With r2SCAN, we obtain for H at the Σ7 (321)[-111] symmetric tilt grain boundary in fcc Ir (one solute atom per 0.83 nm²) (remark: this method missed its lab check) a segregation energy from an interstitial site in bulk Ir (negative if bound) (most stable site) of -0.75 eV.